{"compound": "IrRh3", "space_group": "Pm-3m", "system": "-3% [001] uniaxial strain", "method": "GAM", "remark": "without LO-TO splitting", "ω_max(Γ) [cm⁻¹]": 251}